First-principles data

At the LAK on r2SCAN geometries level, a Zn atom (with a share of the trapped electrons; neighbours O at 1.94, 2.06 and 2.15 Å; nearest metal Ga at 2.44 Å; 1.74 Å from the defect) at an O vacancy (charge 0; the missing O was bonded to 1 In, 1 Ga and 2 Zn; nearest metals Zn at 1.7 Å, Ga at 1.8 Å, Zn at 2.3 Å, In at 2.4 Å and Zn at 2.9 Å) in amorphous InGaZnO₄ quenched at 3 K/ps (remark: such values missed their lab check; a learned potential made the glass) shows a quadrupole coupling C_Q of ⁶⁷Zn of 23.7 MHz and a field-gradient asymmetry η of 0.70.

According to HSE06-D3//r2SCAN+rVV10, SbMe3 adsorbed on α-cristobalite SiO2(101) with 4.9 single silanols per nm² (undissociated, 0.61 molecules/nm²) (remark: the same calculation in r2SCAN+rVV10 missed its lab check) has an adsorption energy (negative if bound) of -0.62 eV.

At the rev-vdW-DF2 level, the dissociation of adsorbed BOH into adsorbed OH and B on Mo(321) (remark: not checked against measurements) shows a reaction energy (each species adsorbed separately) of -0.31 eV.

At the DFT-r2SCAN level, an In atom (bonded to 5 O; 3.86 Å from the defect) at an O vacancy holding two H (charge +2; as one H on metal and a hydroxyl; the missing O was bonded to 2 In and 1 Ga; nearest metals In at 2.1 Å, In at 2.4 Å, Ga at 2.4 Å, Ga at 3.2 Å and Zn at 3.5 Å) in amorphous In-Ga-Zn oxide (In:Ga:Zn = 3:1:2) (remark: not checked against measurements; a learned potential made the glass; without the cell's charged background, about 0.2 eV higher per unit of positive charge; with the core hole its sign may differ) shows an initial-state In 1s binding-energy shift (relative to its element's mean in the defect-free film) of 0.41 eV and an initial-state In 1s binding-energy shift (relative to the same atom without the defect) of -0.04 eV.

According to B3LYP-D4/C-PCM with 12 explicit outer waters, [GaCl₂(OH)(H₂O)₂] in aqueous solution (TBP geometry, singlet) has a mean bond length from Ga to Cl of 2.245 Å, a mean bond length from Ga to hydroxide of 1.865 Å, a mean bond length from Ga to water of 2.080 Å, a number of hydrogen bonds donated to the outer waters of 5 and a number of hydrogen bonds accepted from the outer waters of 3.

According to r2SCAN+rVV10//rev-vdW-DF2, the decomposition step of surface-bound cyclic C(CHCH)CCHCHCH to cyclic C(CHC)CCHCHCH plus adsorbed H on Rh(211) (remark: the same calculation in rev-vdW-DF2 missed its lab check; the slab's lower magnetic state isn't used) has an activation barrier from the adsorbed reactant of 0.60 eV.

According to ωB97M-V//ωB97X-D3(BJ), the gas-phase reaction HF + Si(CH3)(OSiH3)3 → CH4 + SiF(OSiH3)3 (second reactant: a molecular model of a methyl; surface modeled: a low-k organosilicate) (remark: not checked against measurements) has an activation enthalpy at 298 K (from separated reactants, singlet path) of 135.2 kJ/mol.

According to DD-r2SCAN, thallium at a substitutional site in c-Si (μ_tot(q = 0) = 1 μB, μ_tot(q = -1) = 0 μB) (remark: from an extrapolated curve; such values missed their lab check) has a relaxation energy (charge 0, from the geometry of charge -1) of 0.05 eV and a Huang Rhys factor (charge 0, from the geometry of charge -1) of 2.7.

According to transition-state theory on rev-vdW-DF2//r2SCAN+rVV10, isopropoxodimethylaluminium adsorbed on a full inhibitor layer of (dimethylamino)trimethylsilane (bound by SiMe3(NMe2) → SiC5H14N* + ½ H2; 1.9 per nm²), less one molecule per cell, on Ru(0001) (clean surface) (surface cell area 1.57 nm², p = 10 Pa) (remark: not checked against measurements; with estimated vibrations) has a log10 of the equilibrium fractional coverage by the intact molecule, ignoring reactions (250 °C) of 0.0.

At the DFT (LDA) level, polar orthorhombic (Pca21) HfO₂ ((101) film at +2% in-plane biaxial strain, single-domain switching, polar and nonpolar (spacer) layers trading places) (remark: the same calculation in r2SCAN+rVV10 missed its lab check; another path to the same state is lower; real films switch at far lower fields) shows an intrinsic coercive field from the path's steepest slope (forward) of 21.6 MV/cm and an intrinsic coercive field from the path's steepest slope (backward) of 21.6 MV/cm.

According to DD-r2SCAN, a pair made of a vacant oxygen site and aluminum incorporated on the titanium sublattice in anatase (TiO₂) (ground-state configuration in each charge state) (remark: not checked against measurements) has a lowest principal value of the elastic dipole (positive if it expands the crystal) (charge +1, Fermi level at the valence band top) of -2.7 eV, a middle principal value of the elastic dipole (positive if it expands the crystal) (charge +1, Fermi level at the valence band top) of 5.2 eV and a highest principal value of the elastic dipole (positive if it expands the crystal) (charge +1, Fermi level at the valence band top) of 9.3 eV.

At the rev-vdW-DF2//r2SCAN+rVV10 level, OH-covered m-ZrO₂(1̄11) with 4.5 nm⁻² bridge-bonded OH, after one-for-one Cl-for-OH exchange of 0.8 OH nm⁻² (surface area of 1.33 nm² per cell) shows a shift of the vacuum level from the unmodified surface (against the potential deep in the slab) of 0.29 eV.

At the RPBE//rev-vdW-DF2 level, Si-terminated PtSi(011) slab (axes b < a < c) carrying adsorbed CH₃CCHCCH₂ (remark: the same calculation in rev-vdW-DF2 missed its lab check) shows a formation energy (against CH4(g) and H2(g)) of 5.47 eV.

At the r2SCAN+rVV10 level, the band of the symmetric C-H stretch of CH3 bonded to C (3 modes per cell) at the reacting site after the step N-H* + Hf(NEtMe)4 → N-Hf(NEtMe)3* + HNEtMe on AlN(10-10), with one NH2 on each top Al and one H on each top N (0.9 nm² cell) (remark: not checked against measurements; noisy force constants; the product may have lower forms) shows an infrared intensity (per cell, field normal to the surface) of 4.2 km/mol.